Computed values

Compound; Symmetry; Theory; Atomic volume [Å³/atom]
tetragonal TiIrGeSi; P4mm, No. 99; HSE06; 14.3
Nb6WAl; Cmmm; HSE06; 17.2
Sc2InC; R-3m; r2SCAN; 18.5
CuAu-I ordered In₀.₅Ga₀.₅As; -; LDA; 25.1
trigonal Pb₅HgSe₃Te₃; P3m1, No. 156; PET-MAD-S 1.6 (machine-learned potential); 31.3
IrRh2Pt; I-4m2; r2SCAN; 14.2
triclinic AlPOTe₂Se; P1, No. 1; r2SCAN; 28.1
cubic Ca₂AuSb; Fm-3m, No. 225; PBEsol+D3; 24.9